First-principles data

[HSE06] Cd₂Mg₃ZnSe₆ (P1, triclinic) (remark: without LO-TO splitting): highest phonon wavenumber at q = 0 (without LO–TO splitting) = 293 cm⁻¹
[HSE06] SiZrCN (R3m, rhombohedral): calculated electronic band gap = 0.00 eV
[HSE06] CsRbCd2P2 (P4mm), +0.8% biaxial strain in the (001) plane: calculated min. direct gap = 1.236 eV, E_strained − E_unstrained = 0.702 meV per atom, average in-plane stress (tensile positive) = 0.475 GPa
[HSE06] Zn₃S₂Se (I4̄m2, tetragonal), biaxially strained by -1.5% in the (100) plane: calculated electronic band gap = 2.95 eV
[PBEsol] Cr₇Ir (I4/mmm, tetragonal) (remark: doubtful): magnetic moment per atom = 0.14 μB per atom
[HSE06] Al3GaPAsSb2 (Amm2): E_form = -0.39 eV atom⁻¹
[PBEsol] MgCd₂Zn₅S₈ (P3m1, trigonal): lowest ω_opt(Γ) (< 0 if imaginary) = 24.20 cm⁻¹, relative permittivity ε_r (electronic contribution, averaged over directions) = 5.848, mean κ_lat (T = 300 K) = 8.727 W/mK, lattice thermal conductivity perpendicular to the c axis at 300 K = 10.19 W/mK, phonon thermal conductivity along the c-axis at 300 K = 5.794 W/mK, isotopically pure lattice thermal conductivity κ_pure at 300 K, averaged over x, y and z = 9.152 W/mK
[LDA] K₂H₆PbO₆ (R3̄, rhombohedral): relative permittivity ε_r (electronic contribution, averaged over directions) = 3.068, direction-averaged n(0) = 1.752, n_e − n_o = 0.047
[PBEsol] TaRu₅Si₄ (P4/mmm, tetragonal) (remark: without LO-TO splitting): highest phonon wavenumber at q = 0 (without LO–TO splitting) = 458 cm⁻¹
[LDA] Li2InGaSe4 (I-42m): calculated min. direct gap = 1.243 eV
[LAK] Na2AsInTe4 (P2/m): calculated min. direct gap = 0.773 eV
[PBEsol] Y₄HfZrN₆ (C2/m, monoclinic), -3.6% biaxial strain parallel to (001), zero out-of-plane strain: calculated electronic band gap = 0.00 eV